Task: estimate the LAK on r2SCAN geometries result for an O atom (of a hydroxyl; neighbours Ga at 1.97 Å (which has 4 O), Ga at 1.97 Å (5 O); H at 0.983 Å; 0.98 Å from the defect) at interstitial H (charge +1; as a hydroxyl; nearest metals Ga at 2.4 Å, Ga at 2.4 Å, Ga at 2.7 Å, In at 3.1 Å and Ga at 3.1 Å) in a-InGaZnO (In:Ga:Zn = 1:4:1) (remark: such values missed their lab check; a learned potential made the glass).
Answer: oxygen-17 quadrupolar coupling C_Q 7.48 MHz and quadrupolar asymmetry parameter ηQ 0.38

Q: What does r2SCAN+rVV10 give for a bilayer of GaSe-type GaInSe2 (Se-In-Ga-Se from the bottom) on SnSe2 in AbC BaaB stacking (sites lettered from the bottom, anions in capitals, strained to a common lattice) (remark: not checked against measurements)?
A: The vacuum-aligned VBM (upper-side vacuum as zero, at 0.25 of the Γ-to-K path) is -5.936 eV, the layer 1 contribution to the VBM (layers counted from the bottom) is 20 %, the layer 2 contribution to the VBM (layers counted from the bottom) is 80 %, the M-valley conduction band edge Ec relative to the vacuum level on the upper side is -5.034 eV, the CBM weight on layer 1 from the bottom is 98 % and the CBM weight on layer 2 from the bottom is 2 %.

Q: What does RPBE//rev-vdW-DF2 give for Si3H8(ads) → SiH3SiH2SiH2(ads) + H(ads) on Si-terminated tetragonal WSi2(112), CH3-precovered at 4.8 nm⁻² (1.24 nm² cell) (remark: the reactant is unbound in this method, so this means little)?
A: The reaction barrier measured from the adsorbed reactant is 1.35 eV.

Q: What does optB88-vdW//rev-vdW-DF2 give for the reaction Co(CO)3(NO)(g) + Si2Cl6(g) + 4 H2(g) → CoSi2(s) + 3 CO(g) + 1/2 N2(g) + 6 HCl(g) + H2O(g) (remark: this method missed its lab check, putting depositions too far uphill)?
A: The electronic reaction energy ΔEr is 3.88 eV, the ΔrG at 200 °C, pi = 1 bar for every gas is 0.72 eV, the ΔrG at 300 °C, pi = 1 bar for every gas is 0.07 eV and the ΔrG at 400 °C, pi = 1 bar for every gas is -0.57 eV.